Simulation summary

r2SCAN predicts that Zn_Al (site 3 of 3) in Al1 As2 Ga1 in No. 156 (1 in every 9 substituted) has a lattice constant a of 3.991 Å, a lattice constant c of 19.81 Å, a mean distance from the doped site to its 4 nearest neighbours of 2.448 Å and a change in volume per atom of -0.180 %.
PBEsol gives a (10-10)-oriented 2H-gallium(III) antimonide surface (t_film = 7.5 Å) a mean distance to the nearest neighbour of 2.610 Å, a distance between the film's outermost nuclei of 5.582 Å and a shortest distance between two atoms of 2.577 Å.
PBE gives V_Cs (q = 0) in Cd1 Cs2 F6 Hg1 in No. 225 (30-atom host supercell, chemical potentials taken from the elemental phases) a formation energy of 5.52 eV.
PBE gives the (001) surface plane of clausthalite (lead monoselenide) (t_film = 9.3 Å) (remark: doubtful: it includes the strain energy of another functional's geometry) a surface energy of 0.21 J/m².
r2SCAN gives Se_S in pyrite-type nickel disulphide in No. 205 (12.5% Se-doped) a density of states within about 0.4 eV of the Fermi level of 0.729 states/eV per atom.
PBEsol predicts that Cd3 F8 Mg1 in No. 221 has a theoretical band gap of 3.29 eV.
PBE gives the (11-20) surface of Cd2AsCl in P3m1 (9.0 Å film) an electron affinity of 4.36 eV.
PBEsol predicts that a (001)-oriented Ni2 Pd1 surface in No. 15 (t_film = 6.3 Å) has a density of states within about 0.2 eV of the Fermi level of 1.842 states/eV per atom, a spin polarisation near the Fermi level of -83.13 % and a largest spin moment on one atom of 0.797 μB.
PBEsol predicts that Cᵢ (q = 0) in Co1 Ni3 Si8 in No. 47 (24-atom host supercell, chemical potentials taken from the elemental phases) has a formation energy of 3.88 eV.
PBEsol+D3 predicts that an atomically thin sheet of MgIn₂Se₄ (magnesium indium selenide) in No. 166 (1-layer slab) has an ionization potential of 5.27 eV.
PET-OMat-S (machine-learned potential) predicts that C3 Nb2 V3 W1 in No. 146 has a volume of 12.3 Å³ per atom.
PBE gives a (010)-oriented Al2 Ga1 In1 S6 surface in No. 8 (t_film = 7.4 Å) an electron affinity of 4.50 eV.
PBE gives a neutral Ti-on-Si antisite in TiSiO4 in Cmmm (under -2% of biaxial strain in the (001) plane (on the ordered crystal's own axes), 24-atom cell, from the pure elements) a formation energy of -0.98 eV.
PBE gives Li_Ta (q = 0) in ferroelectric lithium metatantalate (40-atom host supercell, chemical potentials taken from the elemental phases) a formation energy of 13.38 eV.
PBE gives a (010)-oriented Mo3 N2 W1 surface in No. 44 (t_film = 6.4 Å) a surface energy of 2.04 J/m².
PBE predicts that Au substituting for Pd (site 1 of 3) in Pd5Ni in P-3m1 (1 in 20) has a density of states within about 0.4 eV of the Fermi level of 1.442 states/eV per atom, a spin polarisation near the Fermi level of -37.42 % and a largest spin moment on one atom of 0.964 μB.